Calculations on an isolated pair of neutral Br and Pt atoms (lowest electronic state found, spin-unrestricted) with scalar-relativistic r2SCAN yield a spin-squared expectation value ⟨S²⟩ at 1.4 Å of 0.76, a spin-squared expectation value ⟨S²⟩ at 1.5 Å of 0.76, a spin-squared expectation value ⟨S²⟩ at 1.6 Å of 0.76, a spin-squared expectation value ⟨S²⟩ at 1.8 Å of 0.76, a spin-squared expectation value ⟨S²⟩ at 2 Å of 0.76 and a spin-squared expectation value ⟨S²⟩ at 2.2 Å of 0.78.
With r2SCAN+rVV10, we obtain for an isolated Ir adatom at an Bi-alloyed B-type step edge on Ir(111) (Bi in alternate edge sites) (remark: this method missed its lab check on metal adatoms; the adatom is metastable, as it's lower once it enters or rearranges the surface; the added element's arrangement is assumed) an E_ads(step foot) relative to the gas-phase atom (negative = exothermic) of -6.199 eV.
With r2SCAN, we obtain for Pd at the Σ3 (110) twist grain boundary in bcc Mo (one solute atom per 0.84 nm²) (remark: only its sign was checked against measurements) a Rice-Wang change in work of separation per solute atom, solute at its most stable site on either fracture surface (negative if embrittling) of -0.86 eV and a change in work of separation per area, solute in the most favourable surface site on either side of the fracture of -0.16 J/m2.
Calculations on the etch reaction YF3(s) + 2 H(Me2amd)(g) → YF(Me2amd)2(g) + 2 HF(g) (Me2amd = N,N'-dimethylacetamidinate) of bulk YF3 [Pnma] with r2SCAN+rVV10 yield an energy change of the overall reaction per etched atom of 5.24 eV.